DFT results

ZrRuIrAl (F-43m), substitutional Pd impurity at the Ru site, 1 of 8 replaced / AM05 / calculated HOMO-LUMO gap 0.000 eV
AgCuF3 (Pnma) / r2SCAN (remark: doubtful: it relaxed to a cell whose proportions differ from the given one's by over 8%) / formation enthalpy -1.57 eV/atom
InAlAsSb (R3m), substitutional Zn impurity at the Al site, 1 of 7 replaced / WC (remark: doubtful: it includes the strain energy of another functional's geometry) / substitutional energy 1.07 eV
Nb2Te (P4/nmm), sheet, 1 layer / r2SCAN+D3(BJ) / cleavage energy 0.67 J/m2
melilite-type Ba2MgGe2O7, substitutional Cl impurity at the O site (next to 1 Ge), 1 of 14 replaced / LDA / net spin magnetization integrated over the cell 0.944 μ_B / maximum local spin moment 0.320 μ_B
NaLaTiO4 (100) (P4/nmm), slab thickness = 3.7 Å / HSE06 / conduction band minimum below the vacuum level 1.43 eV
AgIn2SbTe2 (010) (Cmc21), slab thickness = 11.8 Å / HISS / ionization energy 5.35 eV
In4Se3S, substitutional P impurity at the S site (site 2 of 2) in a sheet, 1 of 4 replaced / r2SCAN / net spin magnetization integrated over the cell 1 μ_B / maximum local spin moment 0.370 μ_B
Ca2SCl2 (R-3m) / LDA / average volume per atom 23.8 Å³/atom
chrome carbide (Cmcm), substitutional Sn impurity at the Cr site (site 1 of 2), 1 of 18 replaced / HSE06 / substitutional energy 4.30 eV
Ti4AlN3 MAX phase, substitutional Ca impurity at the Ti site (3-fold site), 3.12% Ca-doped / r2SCAN (remark: doubtful: the moment doesn't fit the electron count, so bands are partly filled on this k-mesh) / net spin magnetization integrated over the cell 0.632 μ_B / maximum local spin moment 0.046 μ_B
ZrCuSn (Pnma), (010) surface, 4.3 Å film / r2SCAN / vacuum work function 4.23 eV
YNbN2 (010) (Pnma), slab thickness = 6.5 Å / r2SCAN / average DOS within approximately ±0.2 eV of the Fermi level 0.466 states/eV per atom
Hf4Bi2SbAs (P-3m1), substitutional Si impurity at the As site, 1 of 4 replaced / PBEsol / average DOS within approximately ±0.4 eV of the Fermi level 0.351 states/eV per atom
LaAgCdP2 (P3m1), neutral antisite Cd on the La sublattice, 45-atom cell, μ_i = μ_i(pure element) / r2SCAN / E_f 4.83 eV
CaScB4 (P6/mmm) / SCAN+rVV10 / average DOS within approximately ±0.2 eV of the Fermi level 0.194 states/eV per atom